With HSE06, we obtain for the (11-20) surface of Mo2Ru3Ni [P3m1] (4.1 Å film) a computed energy band gap of 0.00 eV.
Calculations on Ta3Zr3GaBi2 [P-62m] with HSE06 yield a computed energy band gap of 0.00 eV.
With HSE06, we obtain for Cd3Hg2Se2Te3 [No. 8] a computed energy band gap of 0.71 eV.
Calculations on the RbCl2(100) surface [No. 139] (4.5 Å thin film) with r²SCAN yield a computed energy band gap of 2.61 eV.
Calculations on the KZn4P3(11-20) surface [No. 166] (4.0 Å thin film) with HSE06 yield a computed energy band gap of 2.38 eV.
Calculations on the Ba2ZnSn(010) surface [No. 11] (9.6 Å thin film) with HISS yield a computed energy band gap of 0.36 eV.
With PBEsol, we obtain for the CaMgCu(10-10) surface [No. 189] (6.5 Å thin film) a computed energy band gap of 0.00 eV.
Calculations on PtSe2 (platinum diselenide) [No. 205] with LDA yield a computed energy band gap of 0.00 eV. When PtSe2 (1T, P-3m1) is measured, the band gap is 0.62 eV (film, bilayer, scanning tunneling spectroscopy).
Calculations on Ge2Sb3O10 [No. 12] with OFR2 yield a computed energy band gap of 0.00 eV.
Calculations on CuAsO2 [No. 2] with HSE06+D3(BJ) yield a computed energy band gap of 2.43 eV.
With HSE06, we obtain for the (10-10) surface of Ba2PdAu6Si [R-3m] (7.6 Å film) a computed energy band gap of 0.00 eV.
Calculations on BaCaTiSe4 [No. 11] with HSE06 yield a computed energy band gap of 2.50 eV.